1. gas-phase reaction e + GaO(OH) → OH⁺ + GaO + 2e: ωB97M-V//ωB97X-D3(BJ) (remark: not checked against measurements) thermochemical threshold energy at 0 K 16.64 eV
2. amorphous SiO2 with 4.1 OH per nm², reaction O-[C3H9Si]* + Si2Cl6 → O-Si(SiCl3)Cl2* + [C3H9Si]Cl at a full inhibitor layer of (dimethylamino)trimethylsilane (bound by SiMe3(NMe2) + H* → SiC3H9* + C2H7N; 2.8 per nm²), 1.45 nm² cell: HSE06-D3(BJ)//r²SCAN+rVV10 (remark: not checked against measurements; an unconfirmed saddle; one patch of a glass that a learned potential made; the slab has a lower form) transition-state energy (relative to the separated reactants) 1.58 eV, activation barrier (from the adsorbed state) 2.22 eV
3. gas-phase protolysis Rh(C2H4)2Cp + CH3OH → Rh(C2H4)2(CH3O) + CpH: PW6B95-D3(BJ)//ωB97X-D3(BJ) (remark: the same calculation in ωB97M-V missed its lab check on activation energies; the saddle lies below the separated products) activation enthalpy at 298 K (from separated reactants, singlet path) 125.7 kJ/mol
4. wurtzite GaN with Ca on 8.33% of the cation sites and Si on 8.33% of the cation sites, (0001) film at +2% biaxial strain, one quasi-random Ga40Ca4Si4N48 cell: r²SCAN+rVV10 (remark: not checked against measurements) electromechanical coupling kt² 4.0 %
5. pristine rutile SnO2(110), surface Sn atom (bonded to 5 O, and to O of the adsorbate; 1.4 Å below the adsorbate-free surface's top heavy atom) beside the adsorbed product of the step MoO2Cl2 → MoO2Cl* + Cl*, coverage 0.78 per nm²: r²SCAN ΔSCF on r²SCAN+rVV10 geometries (remark: its lab check passed, but had no case like this; its calibration, in a metal, may not carry over; the product may have lower forms) core-level Sn 3d5/2 binding energy (from the vacuum level of the adsorbate-free surface, calibrated to one measured line) 493.42 eV
6. clean Si(001)-(2×1) surface, reaction SiH3CH3(g) → SiH2CH3* + H* (dissociative adsorption) at facing atoms of two dimer rows (bare Si and bare Si), 2.36 nm² cell: rev-vdW-DF2//r²SCAN+rVV10 (remark: not checked against measurements) adsorption energy before reaction (negative if bound) -0.55 eV
7. O vacancy near the amorphous HfO2/amorphous Al2O3 interface, 0.5 Å into the amorphous Al2O3 from interface 2, at a site bonded to 2 Al + 1 Hf: HISS (remark: one site in one model; a nearby site is lower; a lower state of another sort isn't counted; not converged with the cell's size; a lower structure may be missing; the same calculation in HSE06 missed its lab check) effective correlation energy U (charge +1) -0.14 eV
8. single Sr atom on a freestanding 1L graphene sheet with no defects, at the transition state for passing through: r²SCAN+rVV10 distance from the sheet's mid-plane 0.04 Å, Bader charge of Sr 1.41 e, Hirshfeld moment of Sr 0.00 μB, net spin moment 0 μB, shortest Sr-C distance 2.24 Å, deformation energy of the sheet 15.68 eV
9. excess oxygen atom in a-Ti35Al15N50, in one cell, at the highest saddle of the easiest endless path, with nearby atoms Ti 1.86, Ti 1.95, N 2.51 Å away, without zero-point energy: PBEsol on rescaled r²SCAN geometries (remark: not checked against measurements; the glass itself settled at a saddle, which makes this unsure; for H in metallic glasses such barriers are mostly above the measured ones; a learned potential made the glass) activation energy of permeation (per atom, from triplet O2 gas) -1.74 eV, activation energy of diffusion 3.43 eV
10. amorphous oxide of Ga and Zn in the atomic ratio 2:1, Ga atom (bonded to 4 O; 3.31 Å from the defect) at an O vacancy holding one H (charge +1; as H on metal; the missing O was bonded to 3 Ga; nearest metals Ga at 1.8 Å, Ga at 2.0 Å, Ga at 2.3 Å, Ga at 3.3 Å and Zn at 3.4 Å): r²SCAN (remark: such values missed their lab check; a learned potential made the glass) quadrupole coupling C_Q of ⁷¹Ga 18.5 MHz, field-gradient asymmetry η 0.72
11. the Y adatom on Al/Y-terminated D019 Al3Y(10-10), ideal cut, lowest-energy termination: PBEsol (remark: the same calculation in r2SCAN missed its lab check on pure metals' adatoms) migration barrier (along [001]) 1.97 eV, activation energy of diffusion, formation plus migration (along [001], stoichiometric crystal at 300 °C) 3.38 eV
12. Ir(acac)3* decomposition to Ir(CH3C(O)CC(CH3)O)(acac)2* and H* over Ir(111), acac: acetylacetonate: rev-vdW-DF2 C-H distance in the transition state (breaking bond) 1.54 Å, magnitude of the transition state's imaginary frequency (rigid slab) 846 cm-1, net Bader charge on the adsorbate in the transition state -0.50 e, zero-point correction to the forward barrier -0.17 eV
13. gas-phase dissociative ionization e⁻ + BMe2F → BMe2⁺ + F + 2 e⁻: CCSD(T)//ωB97X-D3(BJ) (remark: not checked against measurements) thermochemical threshold energy at 0 K 13.38 eV
14. Sc- and Nb-codoped o-HfO2 (Pca2₁), Sc at 3.12% and Nb at 3.12% of the cation sublattice, stress-free, one quasi-random Hf30ScNbO64 cell: HSE06 (remark: not checked against measurements) mean optical permittivity 4.46
15. AlCl adsorbed on bare Cu(111), coverage 1.14 per nm², intact: r²SCAN+rVV10 (remark: this method missed its lab check) adsorption energy (negative if bound) -2.66 eV
16. InGaZnO4 (P2/m), N(O)-Al(Ga) pair, Ga and Zn ordered in rows, charge +2, spin 1/2, on the O site with 2 Ga and 2 Zn at a mean 1.99 Å, about Cs symmetry, nucleus: Zn with 3 O at 1.97 to 1.98 Å and 1 N at 2.12 Å, 2.12 Å from the atom with the most spin, mean of 2 alike: HSE06 quadrupole coupling eQVzz/h of ⁶⁷Zn 17.2 MHz, field-gradient asymmetry η 0.42, net spin on the atom (in its Voronoi cell) 0.035 electrons, net s spin on the atom (in its PAW sphere) 0.005 electrons, net p spin on the atom (in its PAW sphere) 0.014 electrons, net d spin on the atom (in its PAW sphere) 0.016 electrons